First-principles data

TlUO3F [P21/m] by DFT-r2SCAN → energy offset between the first and second valence bands 0.35 eV
K3Tl3HgBr8 [R-3m] by r²SCAN+rVV10 → energy offset between the first and second valence bands 0.10 eV
Na2BaThF8 [C2] by DFT-r2SCAN → energy offset between the first and second valence bands 0.00 eV
Tl3IBr2 [P-3m1] by r²SCAN+rVV10 → energy offset between the first and second valence bands 0.87 eV